DFT results

| Formula | System | Theory | Remark | Quadrupole interaction constant C_Q of the ⁷¹Ga nucleus [MHz] |
|---|---|---|---|---|
| amorphous gallium zinc oxide with an atomic Ga:Zn ratio of 5:1 | Ga atom (bonded to 4 O at 1.82 to 1.88 Å) (the lower in coupling of 2 such), undefected host, quenched structure no. 5 | r²SCAN with semicore states | such values missed their lab check; a learned potential made the glass | -9.8 |